DFT results

ZnO, Zn-site Mg, in its lowest form at each charge by DD-r2SCAN (remark: not checked against measurements) → V$_{rel}$ (q = 0) -0.1 Å3, slope of the defect formation energy versus biaxial strain in the (001) plane (tensile positive) for charge state 0 -5 meV/%, formation energy change per unit tensile strain under [100] uniaxial stress, defect charge 0 -1 meV/%
yttrium aluminum garnet (Al$_{5}$Y$_{3}$O$_{12}$), Y-site Zr by r2SCAN with HSE06 band edges (remark: such peaks were too low in GaN; this method missed its lab check on levels) → luminescence band maximum for radiative capture of a hole by the defect with charge 0 4.02 eV
ZnGaInO$_{4}$ (P2/m), F interstitial defect, Ga and Zn ordered in rows, charge 0, spin 1/2, about Cs symmetry, nucleus: F with 2 Zn at 1.93 Å and 1 Ga at 2.03 Å, part of the defect, 2.31 Å from the atom with the most spin by DD-PBE0 on HSE06 geometries → a$_{iso}$(¹⁹F) 94.6 MHz, anisotropic ¹⁹F hyperfine constant b (A∥ = a + 2b) 57.6 MHz, ∫(ρ↑ − ρ↓) dV over the atom's Voronoi cell 0.027 electrons
gas-phase reaction ZnEt2 + H2O → ZnEt(OH) + C2H6 by r2SCAN-D4//PBE0-D3(BJ) (remark: not checked against measurements) → ΔH_298K for the reaction -81.2 kJ mol⁻¹